Computed values

| formula | system | functional | remark | quadrupole coupling C_Q of ⁶⁷Zn [MHz] | field-gradient asymmetry η |
|---|---|---|---|---|---|
| amorphous ternary oxide containing indium and zinc in a mole ratio of 2 to 1 | Zn atom (neighbours O at 1.92, 1.95 and 1.97 Å; H at 1.81 Å; nearest metal Zn at 3.06 Å; 1.81 Å from the defect) at interstitial H (charge -1; as H on metal; nearest metals Zn at 1.8 Å, In at 1.9 Å, Zn at 2.3 Å, Zn at 2.9 Å and In at 3.5 Å) | HSE06 on r2SCAN geometries | such values missed their lab check; a learned potential made the glass; usually not the lowest form at this charge | 27.5 | 0.65 |
| amorphous ternary oxide containing gallium and zinc in a mole ratio of 5 to 1 | Zn atom (bonded to 4 O; 3.66 Å from the defect) at an O vacancy holding two H (charge 0; as two H on metals; the missing O was bonded to 2 Ga and 1 Zn; nearest metals Ga at 1.7 Å, Ga at 1.9 Å, Zn at 2.0 Å, Ga at 3.0 Å and Ga at 3.2 Å) | DFT-r2SCAN | such values missed their lab check; a learned potential made the glass; the sign means little, as η is near 1 | -13.7 | 0.96 |